DFT results

* ZrRuSi<sub>3</sub> in #107: r2SCAN magnetic moment 0.0 μB per atom
* lithium tantalate in #52: r2SCAN magnetic moment 0.0 μB per atom
* Sc2TcZn in P4/mmm: r2SCAN magnetic moment 0.0 μB per atom
* Li2FeTcO6 in R3: r²SCAN+U magnetic moment 0.0 μB per atom
* sodium hydrosulfide in #44: r²SCAN+rVV10 magnetic moment 0.0 μB per atom
* Pb2SnF6 in P-1: r²SCAN+rVV10 magnetic moment 0.0 μB per atom
* BaSrZnWO<sub>6</sub> in #216: r²SCAN+rVV10 magnetic moment 0.0 μB per atom
* AcCuPb in P63/mmc: PBEsol magnetic moment 0.0 μB per atom